Simulation summary

- α-cristobalite SiO2(101) with 4.9 single silanols per nm², surface O atom (bonded to H and Si, and to Zr of the adsorbate; level with the adsorbate-free surface's top heavy atom) beside reacted Zr(NMe2)4 (turned into C8H26N4Zr (with H2 from the slab, on O)), coverage 0.61 per nm²: HSE06 ΔSCF on r2SCAN+rVV10 geometries (remark: its lab check passed, but had no case like this; other products may be lower) O 1s binding energy (referenced to the vacuum level of the adsorbate-free surface, calibrated to one measured line) 539.28 eV, O 1s chemical shift referenced to the substrate's own O 1s line 1.33 eV